Simulation summary

tetragonal Cu3Sn [I4/mmm], neutral Sn monovacancy, supercell of 32 atoms by SOGGA (remark: doubtful) → density of states within about 0.4 eV of the Fermi energy 0.247 states/eV per atom
trigonal Pd2In3 [P-3m1] by DFT (LDA) → density of states within about 0.4 eV of the Fermi energy 0.285 states/eV per atom
Ti7CuAl6 [P2/m], Zr substituting for Ti (site 2 of 4), 1 in 14 by DFT-PBEsol → density of states within about 0.4 eV of the Fermi energy 0.910 states/eV per atom
alpha-SnS [Pnma], Se substituting for S, 1 in 16 by DFT-PBEsol (remark: doubtful: it relaxed to a cell whose proportions differ from the given one's by over 8%) → calculated largest energy gap near the Fermi level 0.557 eV, calculated ε(lowest unoccupied) − ε(highest occupied) 0.557 eV [experiment: undoped SnS (Pnma): band gap = 1.1 eV]
hexagonal Mn4ZnN3 [P6_3/mmc], N-site O (site 1 of 2), x_O = 16.7% by DFT-HSE06 → net magnetic moment of the simulation cell (spin only) 32.64 μ_B, max. atomic spin moment m_s 4.076 μ_B
tetragonal YAu2 [I4/mmm], Au-site Zn, substituted fraction x = 1/18 by DFT-r2SCAN → energy of substitution 0.94 eV
orthorhombic Li2SiO3(110) surface [Cmc2_1], thickness t = 14.0 Å by HSE06@PBE → calculated E_gap 5.86 eV
monoclinic La4N2SSe2(010) surface [C2/m], thickness t = 6.0 Å by DFT-r2SCAN → valence band maximum below the vacuum level 3.27 eV